DFT results

Calculations on Lu4AlGa3O12 (R3) with MS2 (remark: doubtful: it includes the strain energy of another functional's geometry) yield an energy of mixing from LuAlO3 and LuGaO3 in the R32 structure of -0.792 meV/atom. Calculations on Lu2AlGaO6 (R3) with PBE+D3(BJ) (remark: doubtful: it includes the strain energy of another functional's geometry) yield an energy of mixing from LuAlO3 and LuGaO3 in the R32 structure of -3.868 meV/atom.